Simulation summary

| Compound | Symmetry | System | Method | Remark | Work function [eV] | experiment |
|---|---|---|---|---|---|---|
| InBaP | - | (100) film, thickness: approx. 8 Å, indexing: ordered cell, substitution: Sr for outermost Ba | WC | doubtful | 3.34 | - |
| In3Te | P4/mmm | (110) surface, 11.1 Å film | HSE03 | - | 4.09 | - |
| HfAuN | - | (010) film, about 10 Å thick (on the ordered crystal's own axes), with Hg for the outermost Au | TM | - | 3.89 | - |
| WNb | - | (111) film, thickness ≈ 7 Å | LDA | - | 3.73 | - |
| WTa₄C₅ | - | (100) film, approx. thickness: 14 Å, orientation: {211} (parent cubic basis) | HSE06 | - | 4.21 | - |
| rhombohedral MoTaN(112̄0) surface | R3m | 7.4 Å thick | r2SCAN+SOC | - | 3.86 | - |
| rhombohedral W₃Te₄(101̄1) surface | R3̄ | 14.1 Å thick | SOGGA | - | 4.82 | - |
| LuAg4 | I4/m | (100) surface, 9.9 Å film | HSE06 | - | 3.98 | - |
| rhombohedral CoW(112̄0) surface | R3̄m | 8.0 Å thick | MS0 | - | 4.18 | - |
| cubic CoU(110) surface | I2₁3 | 4.4 Å thick | SOGGA | - | 3.49 | - |
| monoclinic SnCuAuAg(100) surface | P2₁/m | 10.2 Å thick | MS0 | - | 4.41 | - |
| Ni₄CoFe₅ | - | (110) film, thickness ≈ 8 Å, indexed as {310} in the underlying tetragonal cell, Mn substituted for the outermost Fe | PBEsol | - | 4.13 | - |
| CuZn2Al | - | (100) film, about 9 Å thick (on the ordered crystal's own axes), with Au for the outermost Al | PBEsol+D3(BJ) | - | 4.81 | - |
| cubic Bi₃Ba(311) surface | Pm3̄m | 7.6 Å thick | HSE06 | - | 3.53 | - |
| tetragonal WZrO₄(110) surface | I4₁/amd | 5.2 Å thick | r2SCAN | - | 3.29 | - |
| tetragonal Nb₃B₂(101) surface | P4/mbm | 4.3 Å thick | HISS | - | 3.69 | Nb3B2 (P4/mbm): work function = 3.35 eV (extrapolated to 0 K from linear high-temperature dependence) |
| tetragonal Ti₂HfScSb₂(100) surface | I4mm | 7.9 Å thick | r2SCAN+SOC | - | 3.90 | - |
| tetragonal Al₂VTi(100) surface | I4/mmm | 11.6 Å thick | MVS | - | 4.33 | - |
| tetragonal BiY₄Te₃(100) surface | I4/mmm | 15.3 Å thick | HSE06 | - | 3.07 | - |
| LaAuAs | P3m1 | (11-20) surface, 6.6 Å film | MS-PBEl | - | 3.42 | - |
| TaOsSb | F-43m | (110) surface, 6.5 Å film | HSEsol | - | 4.37 | - |
| tetragonal Ga₂V₃(100) surface | P4/mbm | 13.0 Å thick | HISS | - | 4.37 | - |
| hexagonal GaIrFe(101̄0) surface | P6̄2m | 16.4 Å thick | PBEsol | - | 4.95 | - |
| monoclinic Co₇V₃(100) surface | C2/m | 18.6 Å thick | HSE06 | doubtful: the cells may be in different spin or electronic states, so their differences needn't come from the stated change | 3.75 | - |